First-principles data

hydrogen interstitial defect in amorphous In-Sn-Zn oxide of metal composition In:Sn:Zn = 3:1:2, 145-atom cell, configuration 3 by r²SCAN (remark: a learned potential made the glass; not checked against measurements) => mean energy over all O sites, relative to the most stable form found (charge +1) 0.77 eV, standard deviation of the energy over all O sites (charge +1) 0.35 eV